First-principles data

Within r2SCAN+U, Ni3MnO6 (R3) is found to have a computed E_g of 1.09 eV.

Within DFT-HSE06, Cs2AgScF6 (Fm-3m) is found to have a computed E_g of 5.72 eV.

Within r2SCAN+rVV10, ScWP2 (P63/mmc) is found to have a computed E_g of 0.00 eV.

Cs2NiAs2 (P21/c) was studied in DFT-r2SCAN, where its computed E_g equals 0.00 eV.

Within DFT-HSE06, BaMnCuAsTe (P4/nmm) is found to have a computed E_g of 1.06 eV.

Within r2SCAN+rVV10, Au2MoS4 (P63/mmc) is found to have a computed E_g of 0.00 eV.

Within r2SCAN+rVV10, Y2PtP2S (P1) is found to have a computed E_g of 0.00 eV.

Tl2Cu2SiTe4 (Fmm2) (without spin polarization) was studied in r2SCAN+rVV10, where its computed E_g equals 0.37 eV.

Within DFT-HSE06, WGe2 (Pnma) is found to have a computed E_g of 0.00 eV.

IrSbTe (P213) was studied in r2SCAN+rVV10, where its computed E_g equals 0.87 eV.

Li3Ag2Al5S10 (Pna21) was studied in r2SCANh, where its computed E_g equals 3.92 eV.

La2Si2O7 (C2/m) was studied in DFT-r2SCAN, where its computed E_g equals 3.84 eV.

Within r2SCAN+rVV10, IrO3F (P-1) is found to have a computed E_g of 0.00 eV.

Within r2SCAN+rVV10, Ni3GaAs3 (P3m1) is found to have a computed E_g of 0.00 eV.

Within DFT-HSE06, ScIBr (R3m) is found to have a computed E_g of 0.59 eV.

Within DFT-r2SCAN, Os12Ir5B17 (P-6m2) is found to have a computed E_g of 0.00 eV.

Within r2SCAN+rVV10, Zr2O3(CO3) (C2/m) is found to have a computed E_g of 4.11 eV.

Within DFT-HSE06, Y11Sb5O28 (Pm) is found to have a computed E_g of 3.71 eV.

Within DFT-r2SCAN, CaSnNbN3 (Pbcn) (without spin polarization) is found to have a computed E_g of 0.66 eV.

Within r2SCAN+U, NaFeGa4O8 (Cm) is found to have a computed E_g of 1.88 eV.

Within DFT-r2SCAN, OsIrB2 (P-6m2) is found to have a computed E_g of 0.00 eV.

Within DFT-r2SCAN, Be3Zn3P4 (P-43m) is found to have a computed E_g of 0.00 eV.

Hf4O5H6 (P21/m) was studied in DFT-HSE06, where its computed E_g equals 0.00 eV.

Fe2Sc2Sb2O9 (Pbam) was studied in r2SCAN+U+rVV10, where its computed E_g equals 2.73 eV.